Computed values

Calculations on (cyclopentadienyl)tris(dimethylamido)hafnium adsorbed on amorphous SiO2 with 4.1 OH per nm² (1.45 nm² cell) with transition-state theory on rev-vdW-DF2//r2SCAN+rVV10 (remark: not checked against measurements; one patch of a glass that a learned potential made; the slab has a lower form) yield an Ea(molecular desorption, 250 °C) in the Arrhenius rate law of 1.06 eV, a log10 of the molecular desorption rate constant in s⁻¹ at 150 °C of 8.0, a log10 of the molecular desorption rate constant in s⁻¹ at 250 °C of 10.4 and a log10 of the molecular desorption rate constant in s⁻¹ at 350 °C of 12.0.